Calculations on RuAl2 (I4/mmm) (+2.25% uniaxial strain along [001], other dimensions held) with PET-OMAD-S (machine-learned potential) yield an energy relative to the unstrained cell of 5.123 meV/atom and a uniaxial stress, positive in tension of 5.170 GPa. Calculations on tetragonal ordered In$_{0.5}$Al$_{0.5}$P$_{0.25}$As$_{0.75}$ (P$\bar{4}$m2) (+1% biaxial strain in the (110) plane) with rev-vdW-DF2 yield an energy relative to the unstrained cell of 1.404 meV/atom and a mean in-plane stress, positive in tension of 0.865 GPa.